Simulation summary

[a search for hops corrected in HSE06 (with a learned potential, which alone relaxed some or all structures)] rhombohedral Ni6V2O9 (space group R-3), ion: Cu, by: interstitial, directions: 1: migration barrier for interstitial Cu along the easiest path, by HSE06 = 3.19 eV
[HSE06 (on a learned potential's structures, which DFT didn't relax again where its forces were small, with any size correction from that potential's own relaxations, and in HSE06's lattice)] tetragonal magnesium tantalate (space group P42/mnm), ion: Cu, by: interstitial, directions: 1: migration barrier for interstitial Cu along the easiest path, by HSE06 = 0.48 eV